PBEsol on HSE06 geometries predicts that a vacancy of O next to a vacancy of O in cubic Y2O3 in Ia-3 (charge -1, spin 1/2, about C2 symmetry, nucleus: O with 4 Y at 2.22 to 2.32 Å, 4.58 Å from the atom with the most spin, mean of 2 alike) has an isotropic ¹⁷O hyperfine coupling a of -2.94 MHz, an axial ¹⁷O hyperfine coupling b (A∥ = a + 2b) of -0.63 MHz, a quadrupole coupling eQVzz/h of ¹⁷O of -0.65 MHz and a net spin on the atom (in its Voronoi cell) of 0.017 electrons.
r²SCAN on HSE06 geometries predicts that the point defect V_{Hf} in monoclinic hafnium oxide (charge +1, spin 1/2, about C1 symmetry, nucleus: O with 3 Hf at 2.08 to 2.19 Å and 1 O at 2.19 Å, 2.19 Å from the atom with the most spin) (remark: a lower, rearranged state exists; the state is in doubt; in a test radical the isotropic part was over 25% off the all-electron value) has an isotropic ¹⁷O hyperfine coupling a of -66.9 MHz and an axial ¹⁷O hyperfine coupling b (A∥ = a + 2b) of -48.5 MHz.
r²SCAN on HSE06 geometries predicts that a Zr_{Si}-O_{i} pair in alpha-quartz silica in P3221 (charge +2, spin 1, about C1 symmetry, nucleus: O with 1 O at 1.22 Å, part of the defect and with the most spin) (remark: in a test radical the isotropic part was over 25% off the all-electron value) has an isotropic ¹⁷O hyperfine coupling a of -60.2 MHz and an axial ¹⁷O hyperfine coupling b (A∥ = a + 2b) of 54.2 MHz.
DD-PBE0 on HSE06 geometries gives the point defect Cu_{i} in corundum (alumina) (charge 0, spin 1/2, about C1 symmetry, nucleus: O with 4 Al at 1.85 to 2.02 Å, 1.85 Å from the atom with the most spin) (remark: this charge is never the stable one) an isotropic ¹⁷O hyperfine coupling a of -27.6 MHz, an axial ¹⁷O hyperfine coupling b (A∥ = a + 2b) of -2.21 MHz, a quadrupole coupling eQVzz/h of ¹⁷O of 2.50 MHz and a net spin on the atom (in its Voronoi cell) of 0.015 electrons.
PBEsol on HSE06 geometries gives the point defect Ti_{Hf} in ordered Hf0.5Zr0.5O2 in Pc (polar orthorhombic phase, Hf and Zr in alternate (001) planes, charge -2, spin 1, about C1 symmetry, nucleus: O with 2 Zr at 2.03 to 2.17 Å and 1 Hf at 2.10 Å, 3.59 Å from the atom with the most spin) an isotropic ¹⁷O hyperfine coupling a of -2.87 MHz, an axial ¹⁷O hyperfine coupling b (A∥ = a + 2b) of -0.71 MHz, a quadrupole coupling eQVzz/h of ¹⁷O of 1.10 MHz and a net spin on the atom (in its Voronoi cell) of 0.017 electrons.
HSE predicts that C on O's site next to C on O's site in β-Ga2O3 in C2/m (charge -1, spin 1/2, on the O site with 3 Ga at a mean 1.87 Å and the O site with 3 Ga at a mean 1.87 Å, about C2h symmetry, nucleus: O with 3 Ga at 1.83 to 1.95 Å, 3.13 Å from the atom with the most spin, mean of 4 alike) has an isotropic ¹⁷O hyperfine coupling a of -12.8 MHz, an axial ¹⁷O hyperfine coupling b (A∥ = a + 2b) of -3.18 MHz, a quadrupole coupling eQVzz/h of ¹⁷O of 6.69 MHz, a field-gradient asymmetry η of 0.09, a net spin on the atom (in its Voronoi cell) of 0.019 electrons and a net s spin on the atom (in its PAW sphere) of 0.002 electrons.
HSE gives a vacancy of Ge in α-quartz GeO2 in P3121 (charge -1, spin 1/2, about C1 symmetry, nucleus: O with 2 Ge at 1.73 to 1.91 Å, part of the defect, 3.87 Å from the atom with the most spin) (remark: this charge is never the stable one) an isotropic ¹⁷O hyperfine coupling a of 0.01 MHz, an axial ¹⁷O hyperfine coupling b (A∥ = a + 2b) of -0.16 MHz, a quadrupole coupling eQVzz/h of ¹⁷O of -6.33 MHz, a field-gradient asymmetry η of 0.77 and a net spin on the atom (in its Voronoi cell) of 0.000 electrons.
r²SCAN on HSE06 geometries gives As on Zr's site in monoclinic ZrO2 in P21/c (charge 0, spin 1/2, about C1 symmetry, nucleus: O with 1 As at 1.78 Å and 2 Zr at 2.18 to 2.25 Å, 1.78 Å from the atom with the most spin) (remark: this charge is never the stable one; in a test radical the isotropic part was over 25% off the all-electron value) an isotropic ¹⁷O hyperfine coupling a of -42.1 MHz and an axial ¹⁷O hyperfine coupling b (A∥ = a + 2b) of -15.2 MHz.
DD-PBE0 on HSE06 geometries gives the point defect Co_{Ga} in InGaZnO4 (IGZO) in P2/m (Ga and Zn ordered in rows, charge 0, spin 2, about Cs symmetry, nucleus: O with 1 Ga at 1.88 Å, 2 Zn at 1.97 Å and 1 Co at 2.16 Å, 2.16 Å from the atom with the most spin) an isotropic ¹⁷O hyperfine coupling a of -9.45 MHz, an axial ¹⁷O hyperfine coupling b (A∥ = a + 2b) of -3.92 MHz and a net spin on the atom (in its Voronoi cell) of 0.075 electrons.
HSE predicts that the point defect Au_{Zn} in wurtzite zinc oxide (charge 0, spin 1/2, about Cs symmetry, nucleus: O with 4 Zn at 1.98 to 2.00 Å, 3.02 Å from the atom with the most spin) has an isotropic ¹⁷O hyperfine coupling a of -20.8 MHz, an axial ¹⁷O hyperfine coupling b (A∥ = a + 2b) of -5.29 MHz, a quadrupole coupling eQVzz/h of ¹⁷O of 0.80 MHz, a field-gradient asymmetry η of 0.24, a net spin on the atom (in its Voronoi cell) of 0.035 electrons and a net s spin on the atom (in its PAW sphere) of 0.003 electrons.
r²SCAN on HSE06 geometries predicts that the point defect V_{O} in rutile titanium dioxide (charge 0, spin 1, about C1 symmetry, nucleus: O with 3 Ti at 1.75 to 2.03 Å, 5.78 Å from the atom with the most spin) (remark: in a test radical the isotropic part was over 25% off the all-electron value) has an isotropic ¹⁷O hyperfine coupling a of 1.87 MHz and an axial ¹⁷O hyperfine coupling b (A∥ = a + 2b) of -0.85 MHz.
HSE gives the point defect C_{N} in sinoite (disilicon dinitride oxide) (charge 0, spin 1/2, about C1 symmetry, nucleus: O with 2 Si at 1.62 to 1.63 Å, 2.82 Å from the atom with the most spin) an isotropic ¹⁷O hyperfine coupling a of -5.88 MHz, an axial ¹⁷O hyperfine coupling b (A∥ = a + 2b) of -3.38 MHz, a quadrupole coupling eQVzz/h of ¹⁷O of -5.18 MHz, a field-gradient asymmetry η of 0.14, a net spin on the atom (in its Voronoi cell) of 0.020 electrons and a net s spin on the atom (in its PAW sphere) of 0.001 electrons.
DD-PBE0 on HSE06 geometries predicts that the point defect V_{O} in hexagonal lanthanum oxide in P-3m1 (charge +1, spin 1/2, on the O site with 6 La at a mean 2.73 Å, about D3d symmetry, nucleus: O with 4 La at 2.36 to 2.48 Å, 2.36 Å from the atom with the most spin, mean of 6 alike) has an isotropic ¹⁷O hyperfine coupling a of -2.49 MHz, an axial ¹⁷O hyperfine coupling b (A∥ = a + 2b) of -0.94 MHz, a quadrupole coupling eQVzz/h of ¹⁷O of -0.81 MHz and a net spin on the atom (in its Voronoi cell) of 0.035 electrons.
r²SCAN on HSE06 geometries gives the point defect N_{O} in periclase (magnesium oxide) (charge 0, spin 1/2, about D3d symmetry, nucleus: O with 6 Mg at 2.10 to 2.12 Å, 2.96 Å from the atom with the most spin, mean of 6 alike) (remark: in a test radical the isotropic part was over 25% off the all-electron value) an isotropic ¹⁷O hyperfine coupling a of -7.56 MHz and an axial ¹⁷O hyperfine coupling b (A∥ = a + 2b) of -5.18 MHz.
r²SCAN on HSE06 geometries gives the point defect Cu_{In} in bixbyite indium oxide in Ia-3 (charge -1, spin 1/2, on the In site with 6 O at a mean 2.19 Å, about C2 symmetry, nucleus: O with 3 In at 2.13 to 2.18 Å and 1 Cu at 2.17 Å, 2.17 Å from the atom with the most spin, mean of 2 alike) (remark: in a test radical the isotropic part was over 25% off the all-electron value) an isotropic ¹⁷O hyperfine coupling a of -29.6 MHz and an axial ¹⁷O hyperfine coupling b (A∥ = a + 2b) of -11.2 MHz.